- SnGeSSe [Pmc2_1], +1% uniaxial strain along [001]: rev-vdW-DF2 longest distance from Sn to its first shell of neighbours 2.855 Å, mean transverse strain -0.178 %
- zinc-blende AlP, +1.6% biaxial strain in the (110) plane: DFT (PBEsol) (remark: doubtful) mean electron mass 0.32 m_e
- SrPbSn2O6 [P4/mmm]: DFT (r2SCAN) elastic constant C33 313.6 GPa, elastic constant C44 90.28 GPa, Poisson's ratio (Hill average) 0.259, longitudinal speed of sound in a polycrystal 6.205 km/s, transverse speed of sound in a polycrystal 3.541 km/s, elastic Debye temperature 492.5 K
- Ga2AlSb3 [I-4m2]: DFT (PBEsol) (remark: without LO-TO splitting) top optical phonon 328 cm-1
- ZrSiC2 [P6_3mc], +1.5% biaxial strain in the (0001) plane: DFT (PBE) mean electron mass 0.52 m_e
- Mg2Hg2TeSe3 [R3m]: PET-OMat-S (machine-learned potential) bulk modulus 40 GPa
- W2CoAl5 [P4/mmm], +1.5% uniaxial strain along [100]: DFT (PBEsol) lattice constant c 8.163 Å, density 8.133 g/cm³, mean distance to the nearest neighbour 2.650 Å, shortest distance from W to its first shell of neighbours 2.650 Å, longest distance from W to its first shell of neighbours 2.855 Å, mean transverse strain -0.524 %
- TiO2 [Fd-3m], at 4.5 GPa: GW (G0W0 from PBE) calculated band gap 5.7 eV; vs experimental value: TiO2 (TiO2(B)): band gap = 3.0 eV (n-type)
- TiVO4 [I-4m2]: DFT (PBE) density of states within about 0.2 eV of the Fermi level 0.549 states/eV per atom, spin polarisation near the Fermi level 95.44 %, largest spin moment on one atom 0.977 μB
- NbMoSe4 [P-6m2]: r2SCAN+rVV10 volume 22 Å³/atom
- CSiO4 [Fmmm], at 6 GPa: DFT (r2SCAN) calculated band gap 5.1 eV
- Ge15Si [P3m1]: PET-OMAD-S (machine-learned potential) volume 23 Å³/atom
- AlBAs2 [R3m]: DFT (PBE) calculated smallest direct gap 0.463 eV
- Mg2Zn3O5 [Imm2], -0.5% biaxial strain in the (001) plane: rigid-ion Morse (force field) volume 12 Å³/atom
- Hf2Zr2SnS10 [P-3m1]: PBE+D3(BJ) hole mass (harmonic mean over directions) 0.709 m_e
- Al2RuFeO6 [C2/m]: hybrid DFT (HSE06) calculated band gap 0.0 eV